DFT results

NaTiGeP3O12 [R-3, rhombohedral] was studied in r2SCAN, where its volume equals 12 Å³/atom.
RhRu2Y3 [Cmmm, orthorhombic] was studied in r2SCAN, where its volume equals 20 Å³/atom.
Within r2SCAN+U, FeCaAs2O7 [P2_1/c, monoclinic] is found to have a volume of 14 Å³/atom.
Within r2SCAN, Sr2Zn4GaSn3 [P-4m2] is found to have a volume of 23 Å³/atom.
Within r2SCAN, InGa5 [Cmmm] is found to have a volume of 19 Å³/atom.
Within r2SCAN, CaLi2GeSe4 [I-42m, tetragonal] is found to have a volume of 23 Å³/atom.
Within r2SCAN, NiBaNa2H8 [P-3m1, trigonal] is found to have a volume of 12 Å³/atom.
Within r2SCAN, Cu4Ba2GeSb3 [P-4m2, tetragonal] is found to have a volume of 23 Å³/atom.